Simulation summary

## Si₂H₆(ads) on clean Mo(110), non-dissociative adsorption, θ = 0.89 nm⁻²
rev-vdW-DF2 results
remark: partly dissociated, with a bond stretched by over 18%; at best metastable, as a reacted form is lower in r2SCAN+rVV10
d_min(Si_ads-Mo_surf): 2.49 angstrom